First-principles data

r2SCAN+rVV10 run on H-covered Si(001)-2×1, strained by −1.5% in its plane, reaction BH3(g) + H* → BH2* + H2(g) (exchange with a surface group; the two bonds swap partners) at a surface Si atom, 2.29 nm² cell (remark: not checked against measurements) finished: adsorption energy before reaction (negative if bound) = -0.86 eV, overall reaction energy, from separated reactants to separated products = -0.04 eV, product-complex energy relative to the separated reactants (products adsorbed, not yet desorbed) = -0.06 eV, desorption energy of the gas-phase product = 0.02 eV
ωB97M-V//r2SCAN+rVV10 run on amorphous SiO2 with 4.1 OH/nm², reaction O-H* + Si(OMe)4 → O-Si(OMe)3* + MeOH (first ligand exchange), 1.45 nm² surface cell (remark: not checked against measurements; one patch of a glass that a learned potential made) finished: adsorption energy before reaction (negative if bound) = -1.28 eV, overall reaction energy, from separated reactants to separated products = -0.56 eV, energy change from the separated reactants to the separated products, at the energetically preferred site found = -0.94 eV, product-complex energy relative to the separated reactants (products adsorbed, not yet desorbed) = -0.91 eV, desorption energy of the gas-phase product = 0.35 eV